First-principles data

Within optB88-vdW//r2SCAN+rVV10, an inhibitor layer of butanoic acid (bound by nPrCOOH → C4H7O2* + ½ H2) on bare Cu(111) slab (in-plane cell area 1.48 nm²) (remark: r2SCAN+rVV10 missed its lab check on layers' densities and losses) is found to have a reaction energy per added molecule (from 4 to 4.7 per nm²) of -1.18 eV, a reaction energy per added molecule (from 4.7 to 5.4 per nm²) of -0.94 eV, a reaction energy per added molecule (from 5.4 to 6.1 per nm²) of -0.15 eV and a reaction energy per added molecule (from 6.1 to 6.7 per nm²) of 0.73 eV.
Within optB88-vdW//r2SCAN+rVV10, an inhibitor layer of pyrrole (bound by pyrrole + OH* → C4H4N* + H2O) on a-Al2O3 slab with 7.2 surface OH per nm² (in-plane cell area 1.11 nm²) (remark: r2SCAN+rVV10 missed its lab check on layers' densities and losses; one patch of a glass that a learned potential made; sensitive to the site; the slab has a lower form; this layer may not form) is found to have a reaction energy per added molecule (from 0 to 0.9 per nm²) of 0.05 eV, a reaction energy per added molecule (from 0.9 to 1.8 per nm²) of 0.10 eV, a reaction energy per added molecule (from 1.8 to 2.7 per nm²) of 0.21 eV and a reaction energy per added molecule (from 2.7 to 3.6 per nm²) of 0.73 eV.